r²SCAN run on YScN2 (space group P2/m, No. 10) finished: cell length a = 5.777 Å, b = 3.328 Å, c-axis lattice parameter = 8.146 Å
GGA-PBEsol run on (100)-oriented SrRu2SiP surface (space group I4mm, No. 107), 6.2 Å thick film finished: DOS within ~0.2 eV of EF = 0.794 states/eV per atom
GGA-PBEsol run on MgYNiCu (space group F-43m), (110) surface, 11.4 Å film finished: work function = 3.29 eV
RS-DDH run on Si3GeO8 (space group P-4, No. 81) finished: calculated band-gap energy = 9.61 eV
GGA-PBEsol run on MgY2Pd3Al4 (space group P-4m2, No. 115) finished: DOS within ~0.4 eV of EF = 0.582 states/eV per atom
r²SCAN run on Fr4TlBr5 (space group I4) finished: volume per atom = 49.0 A^3/atom
MS-PBEl run on AgPdAuSn4 (space group P2/m, No. 10) finished: calculated band-gap energy = 0.00 eV
TASK run on (010)-oriented Ta3Mo surface (space group Immm, No. 71), 6.9 Å thick film finished: work function = 4.54 eV